Simulation summary

compound  symmetry  system  method  remark  result
CsCl-type YAl  -  -  PBEsol  -  volume 22.6 Å³ per atom
Sr<sub>2</sub>ScBiO<sub>6</sub>  #148  -  PBEsol  -  volume 13.8 Å³ per atom
NbPd14Ag  P4/mmm  -  BEEF-vdW  -  density of states within about 0.4 eV of the Fermi level 1.088 states/eV per atom
Ruddlesden-Popper Ba<sub>2</sub>SnO<sub>4</sub>  #139  Bi at the Sn position (BiSn), 1 of 5 replaced  r2SCAN  -  net spin moment of the cell 1 μB; largest spin moment on one atom 0.220 μB
CsRhSe<sub>2</sub>  #160  -  PBEsol  -  formation energy -0.70 eV per atom
HfTeH<sub>2</sub> (11-20) surface  #160  8.9 Å thick film  sX-LDA  -  calculated smallest direct gap 1.136 eV
CsAuTe2Se  C2/c  -  HSE06  -  lattice constant a 6.957 Å; lattice constant b 13.79 Å; lattice constant c 8.446 Å; density 5.627 g/cm³; mean distance to the nearest neighbour 2.820 Å; β of the conventional cell 104.7 °
BaLaAl<sub>2</sub>O<sub>6</sub>  #225  -  TM  -  density of states within about 0.4 eV of the Fermi level 0.629 states/eV per atom
Ba<sub>2</sub>CuP<sub>2</sub>O<sub>8</sub>  -  thin (001)-oriented layer, ~13 Å thick  PBEsol  not the ground state  lattice constant a 5.133 Å; lattice constant b 12.10 Å; mean distance to the nearest neighbour 1.736 Å; height between the outermost atoms 11.04 Å
InGa5AlAs7  R3m  neutral As vacancy (site 4 of 7), 42-atom cell, from the pure elements  AM05  doubtful: it includes the strain energy of another functional's geometry  formation energy 3.02 eV
HfAu<sub>2</sub>  #139  neutral Hf vacancy defect (VHf), periodic cell with 27 atoms  PBEsol  -  density of states within about 0.4 eV of the Fermi level 0.326 states/eV per atom
PdZnF<sub>4</sub>  #82  neutral Pd vacancy defect (VPd), periodic cell with 24 atoms  DSH  doubtful  calculated widest gap near the Fermi level 2.544 eV; net spin moment of the cell 2 μB